Calculated properties

| Formula | Symmetry | Case | Theory | Lattice constant a [Å] | Lattice constant c [Å] | Density [g/cm³] | Mean distance to the nearest neighbour [Å] | Shortest distance from Bi to its first shell of neighbours [Å] | Longest distance from Bi to its first shell of neighbours [Å] |
|---|---|---|---|---|---|---|---|---|---|
| KBiTe2 | R-3m | biaxially strained by -0.8% in the (0001) plane | GGA-PBE | 4.560 | 25.12 | 5.543 | 3.275 | 3.177 | 3.177 |